Calculated properties

At the r2SCAN level, calcium vanadium oxide (Ca$_{2}$V$_{2}$O$_{7}$) (space group P$\bar{1}$, no. 2) (under uniaxial strain of +3% in the [010] direction) shows a lowest ω$_{opt}$(Γ) (< 0 if imaginary) of 70.12 cm^-1, an orientationally averaged electronic relative permittivity ε$_{r}$,∞ of 3.732 and a mean long-wavelength refractive index of 1.932. At the PET-OMat-S (machine-learned potential) level, intermetallic Mn$_{3}$MoRu$_{2}$ (space group P4/mmm, no. 123) shows a lowest ω$_{opt}$(Γ) (< 0 if imaginary) of 117.0 cm^-1. At the HISS level, intermetallic TaW$_{5}$ (space group Cmmm, no. 65) shows a lowest ω$_{opt}$(Γ) (< 0 if imaginary) of 161.7 cm^-1. According to optPBE-vdW, cubic perovskite BaSiO3 (space group Pm-3m) has a lowest ω$_{opt}$(Γ) (< 0 if imaginary) of -152.3 cm^-1. At the MACE-MPA-0 (machine-learned potential) level, yttrium rhodium carbide (YRhC$_{2}$) (space group Amm2, no. 38) shows a lowest ω$_{opt}$(Γ) (< 0 if imaginary) of 151.1 cm^-1. At the PET-OMat-S (machine-learned potential) level, Ca$_{4}$N$_{2}$Se (space group Cmcm, no. 63) shows a lowest ω$_{opt}$(Γ) (< 0 if imaginary) of 67.76 cm^-1, a mean phonon thermal conductivity κ$_{ph}$ at a temperature of 300 K of 2.357 W/(m K) and a lattice thermal conductivity (κ$_{xx}$ + κ$_{yy}$ + κ$_{zz}$)/3 at 300 K with one isotope per element of 2.377 W/(m K). At the r²SCAN+D4 level, lithium cadmium gallium sulfide (LiCd$_{2}$GaS$_{4}$) (space group I$\bar{4}$2m, no. 121) shows a lowest ω$_{opt}$(Γ) (< 0 if imaginary) of 67.72 cm^-1, an orientationally averaged electronic relative permittivity ε$_{r}$,∞ of 4.966, a mean long-wavelength refractive index of 2.228 and a n$_{e}$ − n$_{o}$ of 0.038. At the PET-OMAD-S (machine-learned potential) level, MgCd4Se5 (space group I-4m2) shows a lowest ω$_{opt}$(Γ) (< 0 if imaginary) of 32.84 cm^-1. At the optB88-vdW level, tetradymite-type Hf$_{2}$PTe$_{2}$ shows a lowest ω$_{opt}$(Γ) (< 0 if imaginary) of 57.77 cm^-1. At the PBEsol level, Cr3Ge (space group Pm-3n) (-3% biaxial strain in the (001) plane) shows a lowest ω$_{opt}$(Γ) (< 0 if imaginary) of 157.1 cm^-1. According to HSE06, barium lithium arsenide (BaLi$_{4}$As$_{2}$) (space group R$\bar{3}$m, no. 166) has a lowest ω$_{opt}$(Γ) (< 0 if imaginary) of 77.97 cm^-1. At the r2SCAN level, CdHg$_{4}$SeTe$_{4}$ (space group R3m, no. 160) (applied [11$\bar{2}$0]–[0001] shear of +3.6%) shows a lowest ω$_{opt}$(Γ) (< 0 if imaginary) of 14.59 cm^-1.